First-principles data

Within HSE, In4AsP3 [Pm-3m] (-1% uniaxial strain along [110]) is found to have a lowest ω_opt(Γ) (< 0 if imaginary) of 43.47 cm⁻¹.
Within GGA-PBEsol, Ti4C2SSe [P-6m2] is found to have a lowest ω_opt(Γ) (< 0 if imaginary) of 147.8 cm⁻¹, a phonon contribution to the basal-plane electrical resistivity at 300 K of 15.92 μΩ cm, a phonon resistivity ρph parallel to c at T = 300 K of 19.32 μΩ cm, an EPC constant λ of 0.106 and an electronic mean free path ℓ at 300 K of 20.75 nm.
RaS2 [C2/c] (-1.6% biaxial strain in the (001) plane) was studied in r²SCAN, where its lowest ω_opt(Γ) (< 0 if imaginary) equals 50.27 cm⁻¹.
Within SevenNet-0 (machine-learned potential), WMo2AlC2 [P63/mmc] is found to have a lowest ω_opt(Γ) (< 0 if imaginary) of 31.72 cm⁻¹.
LuTaS4 [C2/c] (+0.5% uniaxial strain along [001]) was studied in PET-MAD-S 1.6 (machine-learned potential), where its lowest ω_opt(Γ) (< 0 if imaginary) equals 69.18 cm⁻¹.
Within GGA-PBEsol, Cd3Zn2STe4 [Imm2] is found to have a lowest ω_opt(Γ) (< 0 if imaginary) of 29.38 cm⁻¹.
Within r²SCAN, Sc6As2PSe3 [C2/m] is found to have a lowest ω_opt(Γ) (< 0 if imaginary) of 98.67 cm⁻¹.
Within r²SCAN, B1 YN (+1.5% uniaxial strain along [001]) is found to have a lowest ω_opt(Γ) (< 0 if imaginary) of 132.5 cm⁻¹.
TaPtS3Se [P3m1] was studied in rVV10, where its lowest ω_opt(Γ) (< 0 if imaginary) equals 12.64 cm⁻¹.
Within SevenNet-l3i5 (machine-learned potential), In2Ga2PSb3 [Cm] (at 3 GPa) is found to have a lowest ω_opt(Γ) (< 0 if imaginary) of 37.41 cm⁻¹.
LiSrZnF6 [P312] (+1.5% biaxial strain in the (0001) plane, other dimensions held) was studied in WC, where its lowest ω_opt(Γ) (< 0 if imaginary) equals 74.09 cm⁻¹.
Within rVV10, In3Ga3SSe5 [Cm] (+0.5% biaxial strain in the (001) plane) is found to have a lowest ω_opt(Γ) (< 0 if imaginary) of 42.31 cm⁻¹.